DFT results

Ti3S4 (P63/m, no. 176) / r²SCAN / ρ 3.40 g/cm³ / energy relative to the most stable decomposition products -19 meV/atom / cohesive energy per atom 5.36 eV per atom / DOS at E_F 0.27 per eV per atom [experiment: Ti3S4 (R-3m): density 3.82 g/cm³ (X-ray density, X-ray powder diffraction)]
Ba2PbO2(SO4) (Cmc21) / r²SCAN / ρ 5.22 g/cm³ / energy relative to the most stable decomposition products 66 meV/atom / cohesive energy per atom 4.93 eV per atom
BeSb2 (C2/c, no. 15) / r2SCAN+rVV10 / ρ 5.41 g/cm³ / energy relative to the most stable decomposition products 7 meV/atom / cohesive energy per atom 3.15 eV per atom
ScCoC (P42/mmc, no. 131) / r²SCAN / ρ 4.93 g/cm³ / cohesive energy per atom 5.84 eV per atom / DOS at E_F 0.385 per eV per atom
Ni2CuB2 (P-3m1, no. 164) / r²SCAN / ρ 7.17 g/cm³ / energy relative to the most stable decomposition products 176 meV/atom / cohesive energy per atom 5.14 eV per atom / DOS at E_F 0.44 per eV per atom
CsNaHf2Ta32Bi4 (P4mm) / r2SCAN+rVV10 / ρ 14.62 g/cm³ / energy relative to the most stable decomposition products 59 meV/atom / cohesive energy per atom 7.33 eV per atom / DOS at E_F 1.07 per eV per atom
CaTi2Nb4N10 (P21/m, no. 11) / r²SCAN / ρ 5.25 g/cm³ / energy relative to the most stable decomposition products 72 meV/atom / cohesive energy per atom 6.25 eV per atom
Sr3GeO (R-3, no. 148) / r2SCAN+rVV10 / ρ 4.14 g/cm³ / energy relative to the most stable decomposition products 293 meV/atom / cohesive energy per atom 3.89 eV per atom / DOS at E_F 0.61 per eV per atom
ScNiAs (P63/mmc, no. 194) / r²SCAN / ρ 6.25 g/cm³ / energy relative to the most stable decomposition products 33 meV/atom / cohesive energy per atom 4.90 eV per atom / DOS at E_F 0.30 per eV per atom
Sc3Ru4Bi (Im-3m, no. 229) / r2SCAN+rVV10 / ρ 9.47 g/cm³ / energy relative to the most stable decomposition products 15 meV/atom / cohesive energy per atom 5.74 eV per atom / DOS at E_F 0.36 per eV per atom
YAgTe2 (P-3m1, no. 164) / r2SCAN+rVV10 / ρ 6.10 g/cm³ / energy relative to the most stable decomposition products 69 meV/atom / cohesive energy per atom 4.14 eV per atom [experiment: YAgTe2 (trigonal, CuScS2 type, P3m1): density 6.6 g/cm³ (X-ray)]
ZnGaAlGeP4 (I-4, no. 82) / r2SCAN+rVV10 / ρ 3.73 g/cm³ / energy relative to the most stable decomposition products 11 meV/atom / cohesive energy per atom 3.78 eV per atom
manganese(III) oxide (P-31c, no. 163) / r2SCAN+U / ρ 5.09 g/cm³ [experiment: Mn2O3 (phase not stated): density 4.89 g/cm³ (298 K)]
Ba4As2Te (Cc) / r2SCAN+rVV10 / ρ 5.34 g/cm³ / energy relative to the most stable decomposition products -43 meV/atom / cohesive energy per atom 4.11 eV per atom
HgC12F23 (P-1, no. 2) / rev-vdW-DF2 / ρ 2.66 g/cm³ / energy relative to the most stable decomposition products 407 meV/atom
La2Be30Si3 (P-6, no. 174) / r²SCAN / ρ 2.90 g/cm³ / cohesive energy per atom 3.96 eV per atom / DOS at E_F 0.122 per eV per atom
tungsten carbide (P63/mmc, no. 194), no spin / r²SCAN / ρ 15.50 g/cm³ / cohesive energy per atom 7.73 eV per atom / DOS at E_F 0.308 per eV per atom [experiment: WC (P-6m2): density 15.8 g/cm³ (ceramic, sintered), cohesive energy 376 kcal/mol]
Cu2MgSiTe4 (I-4, no. 82) / r2SCAN+rVV10 / ρ 5.22 g/cm³ / energy relative to the most stable decomposition products 39 meV/atom / cohesive energy per atom 3.42 eV per atom
Cu2WMoO8 (P-1) / r²SCAN / ρ 6.65 g/cm³ / energy relative to the most stable decomposition products 2 meV/atom / cohesive energy per atom 5.40 eV per atom
NdPaO4 (P4/mmm) / r²SCAN / ρ 8.91 g/cm³ / energy relative to the most stable decomposition products 29 meV/atom
KNiO2 (I-42d, no. 122) / r2SCAN+U / ρ 3.63 g/cm³ / energy relative to the most stable decomposition products 67 meV/atom
Fe4AlSi3 (R3, no. 146) / r²SCAN / ρ 6.11 g/cm³ / energy relative to the most stable decomposition products 39 meV/atom / cohesive energy per atom 4.79 eV per atom / DOS at E_F 0.58 per eV per atom
silver oxalate (P21/c, no. 14) / r²SCAN / ρ 5.18 g/cm³ / energy relative to the most stable decomposition products 184 meV/atom / cohesive energy per atom 4.86 eV per atom
rhenium(VII) oxide (Cmc21, no. 36) / r²SCAN / ρ 6.73 g/cm³ / energy relative to the most stable decomposition products 54 meV/atom / cohesive energy per atom 5.47 eV per atom [experiment: Re2O7 (P212121): density 6.103 g/cm³ (298 K); Re2O7 (rhombic, P212121): cohesive energy 5.2299 eV per atom (0 K)]